DFT results

bixbyite indium oxide (Ia-3), iron-on-indium substitution, charge +1, spin 2, on the In site with 6 O at a mean 2.19 Å, about C2 symmetry, nucleus: In with 6 O at 2.12 to 2.39 Å, 3.85 Å from the atom with the most spin, mean of 2 alike by r²SCAN on HSE06 geometries (remark: the isotropic part lacks core polarization) => ¹¹⁵In isotropic hyperfine constant 4.50 MHz, axial hyperfine parameter b for indium-115 (with A∥ = a + 2b) 0.75 MHz
IGZO (P2/m), nitrogen interstitial, Ga and Zn ordered in rows, charge +2, spin 1/2, about Cs symmetry, nucleus: In with 6 O at 2.11 to 2.23 Å, 4.46 Å from the atom with the most spin, mean of 2 alike by PBEsol on HSE06 geometries (remark: the isotropic part lacks core polarization) => ¹¹⁵In isotropic hyperfine constant 8.63 MHz, axial hyperfine parameter b for indium-115 (with A∥ = a + 2b) 0.65 MHz